First-principles data

Cu (Fm-3m), Ir_Cu-H_i pair, supercell, N_sites = 108
functional: r2SCAN
d(Ir–H) in the lowest-energy structure found: 1.74 Å